First-principles data

We ran HSE06@PBE on trigonal MgBrI [P3m1] (uniaxial [112̄0] strain of +1.6%, laterally clamped) and found that its calculated VBM–CBM gap is 4.15 eV.